DFT results

Ru (0001), bare, reaction Hf(NMe2)4 → C8H23HfN4* + H* (by C-H scission; Hf(NMe2)4 = tetrakis(dimethylamido)hafnium) at a full inhibitor layer of C6H6 (bound by C6H6 → C6H6*; 2.5 per nm²), 1.57 nm² supercell by r2SCAN+rVV10 (remark: not checked against measurements; includes a rearrangement of the surface; the inhibitors move aside, over an unknown barrier) → energy of the transition state with respect to the separated reactants 0.95 eV, barrier height measured from the adsorbed state 1.81 eV, inhibitor-induced shift in transition-state energy (inhibited minus uninhibited surface, each at its best site) 4.53 eV, ΔE_rxn (separated reactants → adsorbed products) -0.10 eV
(101) surface of α-cristobalite SiO2 with a single-silanol density of 4.9 nm⁻², surface O atom (bonded to Si, and to Mo of the adsorbate; 0.4 Å below the adsorbate-free surface's top heavy atom) beside the adsorbed product of the step O-MoCl4* + HCOOH → O-MoCl3(O2CH)* + HCl (earlier: MoCl5 binds at O-H and loses Cl as HCl), surface concentration Γ = 0.61 nm⁻² by HSE06 ΔSCF on r2SCAN+rVV10 geometries (remark: its lab check passed, but had no case like this; the product may have lower forms) → oxygen 1s ionisation energy referred to the adsorbate-free surface's vacuum level after calibration against a single measured line 538.60 eV, ΔBE(O 1s) vs. the substrate peak 0.65 eV
C (Fd-3m), interstitial N, charge +1, C2 but nearly C2v symmetry by DFT (r2SCAN) → smallest bond length r(N–C) at the defect centre 1.254 Å, total spin magnetic moment 0 μB
a free-standing (001) film of 6 cation layers cut from polar orthorhombic (Pca21) HfO2, polar axis c, 1×2 cell, with 2 × (OH⁻ added on the positive face and H⁺ added on the negative face), doped with 2 Sc for Hf and 1 O vacancy per 52 Å² cell, dopants in the middle layers by one-shot HSE06 on r2SCAN+rVV10 orbitals and geometries (remark: not checked against measurements) → solution energy (taking up bixbyite Sc2O3 and giving off monoclinic HfO2) 0.011 eV per Sc
gaseous Ru(allyl)Br(CO)2, name: (allyl)bromodicarbonylruthenium by ωB97M-V without VV10//ωB97X-D3(BJ) (remark: not checked against measurements) → isotropic static electronic polarizability 18.5 Å3
wz-Al0.75Sc0.25N with Zr and compensating vacancies on 6.25% and 2.08% of the cation lattice sites, respectively, (0001) film, εxx = εyy = -3%, single SQS cell (Al32Sc12Zr3N48) by DFT-PBEsol (remark: the same calculation in r2SCAN+rVV10 missed its lab check) → ordinary component of the high-frequency dielectric tensor, E ⊥ c 5.48, extraordinary component of the high-frequency dielectric tensor, E ∥ c 5.79
acid dissociation [TiCl(OH)(H2O)4]²⁺ ⇌ [TiOCl(H2O)4]⁺ + H⁺ in water by DLPNO-CCSD(T)/CBS//B3LYP-D4 plus ωB97M-V/SMD solvation with no outer waters and a literature proton hydration energy (remark: the same calculation in ωB97M-V/SMD missed its lab check; the method's mean absolute error on like measurements is 4.4 log units) → −log₁₀ Ka (T = 25 °C) -16.3
NCCN/Rh(111) by r2SCAN+rVV10//rev-vdW-DF2 (remark: the same calculation in rev-vdW-DF2 missed its lab check; the slab's lower magnetic state isn't used) → ΔE_form with NH3, CH4 and H2 gases as the energy reference 5.58 eV